Crystal, Space group, Case, Method, Remark, Result
Rh₄Ni₅(100) surface, No. 139, 7.7 Å thick film, DFT (PBEsol), -, N(E) within ~0.2 eV of E_F 1.808 states/eV per atom; spin polarisation near the Fermi level -27.04 %; maximum spin magnetic moment on a single atom 0.814 μB
ZrTi₄Ir(100) surface, No. 12, 12.1 Å thick film, HSE03, -, N(E) within ~0.2 eV of E_F 0.671 states/eV per atom
Ag2In2Sn, P4/mbm, "(100) surface, 16.4 Å film", HSE06 hybrid DFT, doubtful, N(E) within ~0.2 eV of E_F 0.288 states/eV per atom
Y₄SnC₂Bi(11-20) surface, No. 187, 9.0 Å thick film, DFT-LDA, -, N(E) within ~0.2 eV of E_F 0.344 states/eV per atom
Co₅Se₈(001) surface, No. 216, 9.7 Å thick film, HSE06 hybrid DFT, -, N(E) within ~0.2 eV of E_F 0.199 states/eV per atom
YNi₂Zn₄(001) surface, No. 136, 6.0 Å thick film, DFT (PBEsol), -, N(E) within ~0.2 eV of E_F 0.504 states/eV per atom
Sr₆GeN₂(010) surface, No. 12, 10.5 Å thick film, optB88-vdW, -, N(E) within ~0.2 eV of E_F 0.518 states/eV per atom
ordered Zr₀.₅Ti₀.₅SeTe, No. 10, -, DFT-LDA, -, N(E) within ~0.2 eV of E_F 0.318 states/eV per atom; polycrystalline shear modulus in the Voigt-Reuss-Hill approximation 24.34 GPa; modulus of elasticity (Hill average) 59.93 GPa; Poisson's ratio (Hill) 0.231
KMnSb(100) surface, No. 129, 4.5 Å thick film, DFT (PBEsol), not the ground state, N(E) within ~0.2 eV of E_F 0.640 states/eV per atom; spin polarisation near the Fermi level -4.24 %; maximum spin magnetic moment on a single atom 3.443 μB
MgY₂Se₃(001) surface, No. 139, 8.6 Å thick film, HSE06 hybrid DFT, -, N(E) within ~0.2 eV of E_F 0.489 states/eV per atom
CuIn₆Sb₂(10-10) surface, No. 189, 20.4 Å thick film, BEEF-vdW, doubtful, N(E) within ~0.2 eV of E_F 0.442 states/eV per atom
La₂FeCoCGe₂(010) surface, No. 8, 8.0 Å thick film, HSE06 hybrid DFT, -, N(E) within ~0.2 eV of E_F 0.429 states/eV per atom
Rh3Ga, I4/mmm, "(100) surface, 3.8 Å film", DFT (PBEsol), -, N(E) within ~0.2 eV of E_F 1.546 states/eV per atom
LaNiCuSi₂, No. 129, -, HSE06 hybrid DFT, -, N(E) within ~0.2 eV of E_F 0.297 states/eV per atom
Ta₅Sb₄(001) surface, No. 87, 5.3 Å thick film, DFT (PBEsol), -, N(E) within ~0.2 eV of E_F 0.743 states/eV per atom
L12 VCo₃(111) surface, -, 8.0 Å thick film, DFT (PBEsol), doubtful, N(E) within ~0.2 eV of E_F 0.943 states/eV per atom; spin polarisation near the Fermi level -51.47 %; maximum spin magnetic moment on a single atom 1.132 μB
LaHg₂, No. 191, -, r2SCAN meta-GGA, -, N(E) within ~0.2 eV of E_F 0.740 states/eV per atom; Fermi-surface average of v_F 5.186 10⁵ m/s
Zr₆C₃N₂(110) surface, No. 12, 14.1 Å thick film, r2SCAN meta-GGA, -, N(E) within ~0.2 eV of E_F 0.399 states/eV per atom
RbO8, C2/m, "(100) surface, 10.5 Å film", HSE06 hybrid DFT, -, N(E) within ~0.2 eV of E_F 0.195 states/eV per atom
Ag₃Cu₄(11-20) surface, No. 166, 4.1 Å thick film, r2SCAN meta-GGA, "doubtful: the k-mesh, or the interpolation on it, may be too coarse", N(E) within ~0.2 eV of E_F 0.253 states/eV per atom
AuAg₂In(10-10) surface, No. 164, 13.1 Å thick film, HSEsol, doubtful, N(E) within ~0.2 eV of E_F 0.248 states/eV per atom
TiNbMo₂N₄(11-20) surface, No. 187, 7.1 Å thick film, HSE06 hybrid DFT, -, N(E) within ~0.2 eV of E_F 0.367 states/eV per atom
Ti₃Ge₂(100) surface, No. 127, 13.5 Å thick film, optB86b-vdW, -, N(E) within ~0.2 eV of E_F 1.124 states/eV per atom
ordered Hf₁.₅Zr₀.₅Pd(110) surface, No. 99, 4.6 Å thick film, DFT (PBEsol), -, N(E) within ~0.2 eV of E_F 1.124 states/eV per atom
diiron carbide(010) surface, No. 57, 7.3 Å thick film, r2SCAN meta-GGA, -, N(E) within ~0.2 eV of E_F 0.555 states/eV per atom; spin polarisation near the Fermi level -26.21 %; maximum spin magnetic moment on a single atom 3.051 μB
RhPdZnAl(110) surface, No. 99, 4.3 Å thick film, BEEF-vdW, -, N(E) within ~0.2 eV of E_F 0.387 states/eV per atom
Ir₃CuZn₄, No. 139, -, SG4, -, N(E) within ~0.2 eV of E_F 0.401 states/eV per atom
ZrTiPd, P4/nmm, "(100) surface, 7.9 Å film", DFT-LDA, "doubtful: the average over energy may be far from the value at the Fermi level itself, and can even change the other way", N(E) within ~0.2 eV of E_F 1.196 states/eV per atom
Ti₂NiAl, No. 139, -, HSEsol, -, N(E) within ~0.2 eV of E_F 0.657 states/eV per atom
V2Au, C2/m, -, GAM, -, N(E) within ~0.2 eV of E_F 1.009 states/eV per atom
ordered Ta₀.₅Nb₀.₅W₀.₅Mo₀.₅(110) surface, No. 99, 6.8 Å thick film, r2SCAN meta-GGA, -, N(E) within ~0.2 eV of E_F 0.984 states/eV per atom
Pt₃Au₂, -, "(0001)-cut slab, thickness ≈ 12 Å, indexed as {111} in the underlying cubic cell, Ni substituted for the outermost Pt", r2SCAN meta-GGA, -, N(E) within ~0.2 eV of E_F 0.801 states/eV per atom; spin polarisation near the Fermi level -55.91 %; maximum spin magnetic moment on a single atom 1.029 μB